| Crystal | Space group | System | Functional | Remark | Specific surface energy [J m⁻²] |
|---|---|---|---|---|---|
| orthorhombic GaTi4N2(131) surface | No. 63 | - | r2SCAN | - | 2.1 |
| WMoS4 | P-6m2 | (10-13) surface | r²SCAN+rVV10 | may be polar | 1.4 |
| CdZn3Se4 | Pmn21 | (210) surface | r²SCAN+rVV10 | - | 0.5 |
| monoclinic GaMg2SbN4(010) surface | No. 7 | - | r2SCAN | - | 1.4 |
| Li3MgNiO2F3 | P2/m | (103) surface | r2SCAN | - | 0.7 |
| triclinic Th3Y5B20(111) surface | No. 1 | - | r2SCAN | - | 1.6 |
| GaSI7 | Pc | (102) surface | r2SCAN | may be polar | 0.1 |
| rhombohedral PdBiPr4Te3(10-11) surface | No. 160 | - | r²SCAN+rVV10 | - | 0.6 |
| rhombohedral Rh3Ni2Y5(0001) surface | No. 166 | - | r2SCAN | - | 1.3 |
| CsCl-type AlIr(210) surface | - | - | r2SCAN | - | 2.4 |
| cubic Ga3Ag(211) surface | No. 221 | - | r²SCAN+rVV10 | - | 0.6 |
| orthorhombic MgSiAs2(601) surface | No. 21 | - | r2SCAN | may be polar | 0.8 |
| rhombohedral Al2Sr3O6(11-26) surface | No. 161 | - | r2SCAN | perhaps lowered by a distortion | 1.3 |
| SrTi2O5 | Cmmm | (010) surface | r2SCAN | - | 0.9 |
| tetragonal Rh2Zr2GeTe(110) surface | No. 115 | - | PBEsol | - | 1.8 |
| cubic AgPd3Ca4(321) surface | No. 229 | - | r2SCAN | - | 0.8 |
| monoclinic RhMg2Si2(001) surface | No. 12 | - | r2SCAN | - | 1.2 |
| cubic Cd3Si6As8(100) surface | No. 212 | - | r²SCAN+rVV10 | - | 0.8 |
| cubic CuNiSc2(110) surface | No. 225 | no spin | r²SCAN+rVV10 | - | 1.6 |
| monoclinic Sn2PbGeTe4(11-6) surface | No. 8 | - | r²SCAN+rVV10 | - | 0.3 |
| Cs2PtTe2 | Immm | (130) surface | r²SCAN+rVV10 | - | 0.4 |
| rhombohedral BeZn3B6O13(01-12) surface | No. 160 | - | PBEsol | - | 1.2 |
| Cu2ZnGaSi2P3S3 | P2 | (031) surface | r²SCAN+rVV10 | may be polar | 1.1 |
| rhombohedral Ga2In6Sr3BaGe15(11-23) surface | No. 146 | - | r2SCAN | may be polar | 0.7 |